First-principles data

rev-vdW-DF2 run on bare Pt(111), ordered monolayer of the phosphonic acid C12H11O3P (R-PO(OH)2 → RPO3H* + ½ H2, R = biphenyl-4-yl), 4.28 molecules per nm², 2 per cell (remark: this kind of calculation missed its lab check; such tilts were far too large) finished: mean tilt of the tails from the surface normal = 29 degrees
TASK on r2SCAN geometries run on heavily Se-doped AlN (P6₃mc) at a doping level of 6.7×10²⁰ cm⁻³ (1.39% of N replaced), neutral dopants in periodic images, cell of undoped host at r2SCAN, Cs, no SOC (remark: not checked against measurements) finished: band velocity relative to the undoped band's (corrected for the array's band folding, conduction band, at the level that one electron per dopant would reach) = 0.89, spectral weight kept by the unfolded band (conduction band, at the level that one electron per dopant would reach) = 76 %, share of the band on Se (conduction band, at the level that one electron per dopant would reach) = 1.2 %, share of the band on the replaced atom before doping (conduction band, at the level that one electron per dopant would reach) = 0.8 %